Simulation summary

a (001)-oriented SrRuO3/P4mm-KNbO3/SrRuO3 heterostructure with SrO-terminated electrodes under short-circuit boundary conditions (17 cation planes thick, ending in NbO2, cubic perovskite SrRuO3 strained to fit the film, abrupt single-domain model) was studied in TASK on r2SCAN+rVV10 geometries (remark: not checked against measurements; carriers spilled into the film in r2SCAN+rVV10, so barriers and fields reflect a pinned band edge, not the interface), where its normal component of the electric field within the film (negative if directed against the polarisation) equals -2.3 MV/cm.
The reaction MoCl5 → MoCl4* + Cl* at a full inhibitor layer of acetylacetone (enol) (bound by Hacac → C5H7O2* + H*; 2.6 per nm²) on bare C54-TiSi2(001) (1.57 nm² cell) was studied in rev-vdW-DF2//r2SCAN+rVV10 (remark: not checked against measurements; an unconfirmed saddle; its electronic state is in doubt; the inhibitors move aside, over an unknown barrier; the slab has a lower form), where its TS energy relative to separated reactants equals -1.89 eV and its ΔETS, inhibited minus uninhibited surface, each at its best site equals 4.91 eV.
Within DD-RSH-CAM, Sb on Y's site in YAl3N4 [Cm] (an ordered alloy) (remark: a charge may not be stable) is found to have a ZPL position for hole capture by a center of charge +1 of 3.12 eV, a Franck–Condon shift for hole capture at charge +1 of 1.18 eV, a mean phonon energy of the q → q + 1 hole-capture transition with q = +1 of 61 meV, a lower bound on the HR factor for hole capture at charge +1 of 19.2, a classical activation energy for non-radiative capture of a hole by the defect with charge +1 of 0.80 eV and an emission peak energy for radiative hole capture in charge state +1 of 1.94 eV.
a t-Hf0.5Zr0.5O2 (101) slab in vacuum (P42/nmc, 6 cation layers) (indexed on a 3.6 × 3.6 × 5.2 Å cell, Hf and Zr in alternate planes, bare, doped with 1 Ge for Hf per 45 Å² cell, dopants in the outermost cation layer) was studied in r2SCAN on r2SCAN+rVV10 geometries (remark: the same calculation in r2SCAN+rVV10 missed its lab check), where its segregation energy from the film's middle (negative if favorable) equals 0.041 eV per Ge.
the reaction Nb(cyclo[CCHCHCHCH])(Cp)* → Nb(Cp)* + cyclo[CCHCHCHCH]* on Si-terminated NbSi2(10-12) was studied in harmonic transition-state theory on r2SCAN+rVV10//rev-vdW-DF2 (remark: the same calculation in rev-vdW-DF2 missed its lab check on barriers; the surface itself rearranges; the barrier may be far too high, as the path may not begin at the reactant's lowest pose), where its log10 of the reverse rate constant in s⁻¹ at 300 °C, per site at unit coverages equals -1.7.
the loss of O⁻ from ReO2 on gas-phase electron attachment to leave neutral ReO was studied in PBE0-D3(BJ)//ωB97X-D3(BJ) (remark: not checked against measurements; a ground state's spin is unsure; lacks the spin-orbit correction), where its thermodynamic threshold (T = 0 K) equals 5.50 eV.
Within LDA, rutile TiO2 with 2 Al for Ti and 1 O vacancy in 16 formula units (lowest arrangement found, (110) film at 0% biaxial strain, space group Fmm2, the ideal rutile cell's axes a ≤ b) (remark: not checked against measurements; functionals disagree on whether it's polar; for one orientation of the dopants; the cell is polar, so this may be a frozen ferroelectric's response; undoped rutile TiO2 comes out much too soft; includes local shifts around the defects) is found to have a P_ion (formal charges) of 7.9 μC cm⁻².
Al on Si's site next to B on Si's site in α-quartz SiO2 [P3221] (charge -1, spin 1/2, about C1 symmetry, nucleus: O with 1 B at 1.44 Å and 1 Si at 1.59 Å, 2.35 Å from the atom with the most spin) was studied in HSE06 (remark: HSE06, which gave the structure, may spread the hole too far), where its p-orbital spin population in the atom's PAW sphere equals 0.044 electrons.
Within rev-vdW-DF2 with HSE06 band edges, an Y substitutional on In in InAs (with the pure elements as reservoirs) (remark: not checked against measurements) is found to have a defect formation energy at mid-gap of -1.06 eV and a stable charge state q at midgap EF of 0.00 e.
Within HSE06 on r2SCAN+rVV10 geometries, a 5-layer stack of WS2 in AbA BcB CaC AcA CaC stacking (sites lettered from the bottom, anions in capitals) (remark: not checked against measurements) is found to have a CBM energy at the K point referenced to the top-surface vacuum level of -3.898 eV, a share of the CBM partial charge density in layer 1 from the bottom of 100 %, a share of the CBM partial charge density in layer 2 from the bottom of 0.00 %, a share of the CBM partial charge density in layer 3 from the bottom of 0.00 %, a share of the CBM partial charge density in layer 4 from the bottom of 0.00 % and a share of the CBM partial charge density in layer 5 from the bottom of 0.00 %.
The Pt–vacancy pair in Si (in its lowest form at each charge) was studied in DD-r2SCAN, where its lowest eigenvalue of the elastic dipole tensor in charge state -2, with the Fermi level at the VBM (positive for lattice expansion) equals -39.5 eV, its middle of the three eigenvalues of the elastic dipole P, charge state q = -2, Fermi level pinned at the VBM, P > 0 for expansion equals -17.6 eV and its largest elastic dipole eigenvalue at charge -2, Fermi energy at the valence-band maximum (positive if the lattice expands) equals -17.6 eV.
Within transition-state theory on r2SCAN+rVV10, a single Mo adatom on the W_0.75Ir_0.25 top layer of W(110) (remark: not checked against measurements; the added element's arrangement is assumed) is found to have a surface-diffusion hop rate per path, lowest-barrier direction, 25 °C of 9.4e-10 s⁻¹, a surface-diffusion hop rate per path, lowest-barrier direction, 100 °C of 2e-05 s⁻¹, a surface-diffusion hop rate per path, lowest-barrier direction, 250 °C of 1.7 s⁻¹ and a surface-diffusion hop rate per path, lowest-barrier direction, 400 °C of 950 s⁻¹.
Within rev-vdW-DF2, AlHMe2 adsorbed on bare TiN(100) (coverage 0.86 per nm², intact) (remark: the same calculation in r2SCAN+rVV10 missed its lab check; counts from the monomer, though the vapour can be largely dimers) is found to have an adsorption energy (negative if bound) of -2.23 eV.
Within r2SCAN-D4//ωB97X-D3(BJ), Br-atom loss on electron ionization of gaseous AsBr3 (products: AsBr2⁺ + Br + 2 e⁻) (remark: not checked against measurements) is found to have a thermodynamic threshold (T = 0 K) of 10.98 eV.
WF6 adsorbed on the bare (0001) facet of Ru (coverage 0.99 per nm², intact) was studied in r2SCAN+rVV10, where its closest bonding distance of adsorbate W to surface Ru equals 2.42 angstrom, its closest bonding distance of adsorbate F to surface Ru equals 2.07 angstrom and its largest Δr(W–F) upon adsorption equals 0.297 angstrom.
an extra C atom in amorphous WSi2 (in one cell, at the highest saddle of the easiest endless path, with nearby atoms Si 1.84, Si 1.85, Si 1.89, Si 2.33, W 2.58 Å away) was studied in r²SCAN (remark: a learned potential made the glass; no mode is imaginary here, as the unstable one also moves the host), where its lowest of the three C vibrational frequencies with host atoms fixed equals 181 1/cm, its middle of the three C normal-mode frequencies in a rigid host equals 707 1/cm and its wavenumber of the highest of three localised carbon modes in a rigid host equals 773 1/cm.
Within r2SCAN ΔSCF, an O atom (of a hydroxyl; neighbours Zn at 1.95 Å (which has 3 O), Zn at 1.98 Å (4 O), Zn at 2.26 Å (5 O); H at 0.975 Å; 0.98 Å from the defect) at an O vacancy holding two H (charge +2; as one H on metal and a hydroxyl; the missing O was bonded to 2 Ga and 1 Zn; nearest metals Ga at 1.7 Å, Ga at 2.1 Å, Zn at 2.2 Å, Zn at 3.3 Å and Zn at 3.5 Å) in a-Ga-Zn-O (cation ratio Ga:Zn = 1:1) (remark: a learned potential made the glass; without the cell's charged background, about 0.2 eV higher per unit of positive charge) is found to have an O 1s XPS binding energy shift vs. the mean over O atoms in the defect-free film of 1.26 eV.
Within RPBE//r2SCAN+rVV10, the etch step *NbCl3 + *Cl → NbCl4(g) (the Nb is an adatom, and takes Cl from the terrace) on Nb(110) + 0.8 Cl nm⁻² (terrace) (1.23 nm² cell) (remark: not checked against measurements; the open-shell product is less sure) is found to have an E_rxn to the isolated products of 3.52 eV, a reaction energy of the product desorption step of 3.19 eV and a desorption energy of the gas-phase product from its most stable adsorbed configuration found of 3.30 eV.
Within ωB97M-V//r2SCAN+rVV10, the reaction O-H* + HfCp2Me2 → O-Hf(C5H5)2Me* + CH4 (HfCp2Me2 = bis(cyclopentadienyl)dimethylhafnium) on amorphous WO3 with 4.1 OH per nm² (a model of tungsten's native oxide) (1.46 nm² cell) (remark: not checked against measurements; one patch of a glass that a learned potential made) is found to have an adsorbed-product state energy with respect to the isolated reactants of -3.20 eV, an overall reaction energy, separated reactants to separated products of -2.95 eV and a byproduct desorption energy, E_des of 0.26 eV.
The Cu interstitial in AlAs was studied in r²SCAN, where its Bader charge on Cu for defect charge state q = +1 equals 0.21 e, its Bader charge on Cu for defect charge state q = 0 equals -0.33 e and its Bader charge on Cu for defect charge state q = -1 equals -0.85 e.
The reaction O-H* + HfCl4 → O-HfCl3* + HCl at a full inhibitor layer of acetic acid (bound by AcOH + OH* → C2H3O2* + H2O; 5.4 per nm²), less one molecule per cell, on amorphous Al2O3 with 7.2 OH/nm² (1.11 nm² cell, gas at 10 Pa) was studied in transition-state theory on ωB97M-V//r2SCAN+rVV10 (remark: not checked against measurements; one patch of a glass that a learned potential made; the reference layer relaxed to a lower form; the slab has a lower form; with estimated vibrations), where its kB T² d ln k/dT for the reaction from the adsorbed state at 250 °C equals 1.94 eV, its log10 k_fwd (k_fwd in s⁻¹, adsorbed reactant) at 250 °C equals -5.6 and its log10 of the reactive sticking coefficient at 250 °C equals -5.2.
the reaction Ir(EtCp)(cod)* + O* → Ir(cod)* + cyclo[C(CH2CH3)(O)CHCHCHCH]* on Ir(111) precovered with 5.0 O per nm² (1.61 nm² cell, cod: 1,5-cyclooctadiene) was studied in harmonic transition-state theory on r2SCAN+rVV10//rev-vdW-DF2 (remark: the same calculation in rev-vdW-DF2 missed its lab check on clean surfaces' barriers; only an estimate, as no saddle converged; may be too fast, as any rise to the separated fragments isn't counted; DFT didn't follow the whole path), where its log10 of the forward reaction rate per site in s⁻¹ at unit coverages and 200 °C equals -6.6, its log10 of the forward reaction rate per site in s⁻¹ at unit coverages and 300 °C equals -3.2 and its log10 of the forward reaction rate per site in s⁻¹ at unit coverages and 400 °C equals -0.8.
the gas-phase dissociative ionization e⁻ + WH → W⁺ + H + 2 e⁻ was studied in B2GP-PLYP-D3(BJ)//ωB97X-D3(BJ) (remark: not checked against measurements; includes a large, rough spin-orbit shift), where its thermodynamic threshold (T = 0 K) equals 10.38 eV.
Ba3Pb5 [Cmcm] (r2SCAN structure, axes b < a < c) was studied in LAK, where its average Fermi velocity equals 3.75 ×10⁵ m/s.